Calculated properties

With r2SCAN on HSE06 geometries, we obtain for a Ti dopant on a Hf site next to a missing O atom in ferroelectric orthorhombic hafnia (charge -2, spin 1, on the O site with 4 Hf at a mean 2.18 Å, about C1 symmetry, nucleus: Hf with 6 O at 2.03 to 2.23 Å, 3.72 Å from the atom with the most spin) (remark: hardly checked against measurements for such a metal; the electron may be partly the host's own; the isotropic part lacks core polarization) an isotropic ¹⁷⁷Hf hyperfine coupling a of 7.49 MHz and an axial ¹⁷⁷Hf hyperfine coupling b (A∥ = a + 2b) of 0.77 MHz.